Calculated properties

Crystal; Space group; Case; Functional; Remark; Result
GaAl3O6; R3; -; r²SCAN; -; ΔHf -3.0 eV/atom
orthorhombic CHf4N3; Cmmm; +3% strain along [100], no Poisson relaxation; PET-MAD-S 1.6 (machine-learned potential); -; "total energy per atom referenced to zero strain 12.77 meV atom⁻¹; uniaxial tensile stress (negative in compression) 11.22 GPa"
rock salt BrLi; -; +3.6% shear, axes [001] and [110]; PET-OMat-S (machine-learned potential); -; "total energy per atom referenced to zero strain 1.685 meV atom⁻¹; shear stress σs 0.718 GPa"
Ag6InSn; P4/mmm; +3% biaxial strain in the (001) plane, other dimensions held; PBE; doubtful; "DOS within ~0.2 eV of EF 0.345 states/eV per atom; total energy per atom referenced to zero strain 15.15 meV atom⁻¹"
TlInN2; P3m1; -1% biaxial strain in the (10-10) plane; PET-MAD-S 1.6 (machine-learned potential); -; "total energy per atom referenced to zero strain 1.801 meV atom⁻¹; average of the two in-plane principal stresses (tension taken as positive) -1.795 GPa"
tetragonal O5Ta2; I4/mmm; at 5 GPa; PBEsol; -; ΔV/V0 -3.206 %
1T-SSeTi; P3m1; -; rev-vdW-DF2; -; lowest optical phonon frequency at Γ (imaginary shown as negative) 124.6 cm^-1
calcite-type CMnO3; -; -; PBEsol+U; -; calculated bandgap energy 3.9 eV
Ti5Mo2C3N4; Cm; -1.5% biaxial strain in the (001) plane; PBEsol; -; volume per atom 9 Å³/atom
monoclinic BGa3N8Sb4; Pm; -; PET-OMat-S (machine-learned potential); -; ΔHf 0.0 eV/atom
aleksite (Bi2PbS2Te2); -; -; rVV10; -; calculated direct band gap 0.277 eV
monoclinic HfO4Sn; P2/c; -; mBJ; -; calculated direct band gap 4.812 eV
trigonal ordered WSe0.5Te1.5; P-3m1; 5% unlike-species pairs, P-3m1 ordering; r2SCAN+rVV10; -; ΔHf -0.2 eV/atom
GeSSe; P3m1; -; PBE+D3(BJ); -; volume per atom 21 Å³/atom
MnFeTe2; P-3m1; -0.5% uniaxial strain along [0001]; CHGNet 0.3.0 (machine-learned potential); -; volume per atom 20 Å³/atom
rhombohedral ordered PbS0.5Se0.5; R-3m; -; PET-OMat-S (machine-learned potential); -; volume per atom 29 Å³/atom
orthorhombic BiO6Pb2Sc; Amm2; -; PBEsol; doubtful: it includes the strain energy of another functional's geometry; ΔHf -1.6 eV/atom
orthorhombic Cl2CsIn; Cmcm; -; PBEsol; -; average electron effective mass 0.73 m₀
rhombohedral ordered Sn0.25Si0.75; R3; -; PET-OMat-S (machine-learned potential); -; volume per atom 24 Å³/atom
trigonal CIn2O; P3m1; -; optB86b-vdW; -; "DOS within ~0.2 eV of EF 0.202 states/eV per atom; mean Fermi velocity ⟨vF⟩ 4.016 10⁵ m/s"
InSe; -; sheet; PBE; -; ionisation energy 5.4 eV
Al2Nb; P6/mmm; on the lattice of Al2Mo; RPBE; -; calculated bandgap energy 0.0 eV
Au2Si; P63/mmc; -; AM05; -; DOS within ~0.2 eV of EF 0.276 states/eV per atom
B1 SbSc; -; -; LDA; -; "single-crystal elastic constant C44 24.50 GPa; Voigt-Reuss-Hill Poisson ratio ν_VRH 0.279; longitudinal acoustic velocity (polycrystalline average) 4.742 km/s; transverse elastic wave velocity in the polycrystal 2.626 km/s; Debye temperature derived from elastic moduli 303.8 K"